Calculated properties

La2Pt3Zn4Ga (space group P-4m2) by DFT (r2SCAN) (remark: metallic, and in good metals electrons carry most of the heat) → K/G 5.40, P-wave velocity VP 3.62 km/s, shear-wave speed cs 1.40 km/s, average sound speed v_avg 1.58 km/s, Debye temperature 176 K, minimal lattice thermal conductivity (k_min) 0.50 W m-1 K-1